Computed values

| compound | symmetry | method | remark | ΔEf [eV per atom] |
|---|---|---|---|---|
| Ti6Co4Si3Ge3 | Amm2 | BEEF-vdW | doubtful: it includes the strain energy of another functional's geometry | -0.61 |
| Cr3Al4Ga4 | Cm, #8 | PET-OMat-S (machine-learned potential) | - | -0.07 |
| K2CuAuCl6 | I4/mmm, #139 | DFT (PBEsol) | - | -1.10 |
| Zr3Ti3CN2 | P31m, #157 | HSE06 hybrid DFT | doubtful: it includes the strain energy of another functional's geometry | -1.09 |
| BiVH6 | R-3 | RPA@PBEsol | doubtful: it includes the strain energy of another functional's geometry | 0.52 |
| Ca3Ag4In2 | C2/m, #12 | PET-OMAD-S (machine-learned potential) | - | -0.34 |
| Ti5NbNi6 | Immm, #71 | HSE06 hybrid DFT | - | -0.31 |
| Mg2ZrAu2Ga2 | R-3m | DFT (PBEsol) | - | -0.52 |
| PtNi7 | Cmmm | TM | doubtful: it includes the strain energy of another functional's geometry | -0.03 |
| GaAlNSb | P3m1, #156 | RPA@r2SCAN | - | 0.03 |
| MoNi3 | P63/mmc | DFT (PBEsol) | - | -0.06 |
| Hg3PbTe4 | Pm-3m, #221 | DFT (PBEsol) | - | -0.12 |
| Pd9AlSn2 | P4/mmm, #123 | N12 | - | -0.60 |
| Y3Ni4Pb4 | Immm, #71 | HSE06 hybrid DFT | - | -0.39 |
| Fe5Co2Sn | I4/mmm, #139 | r2SCAN meta-GGA | - | -0.02 |
| Pt7Ge3Si | P-6m2 | MACE-MPA-0 (machine-learned potential) | - | -0.33 |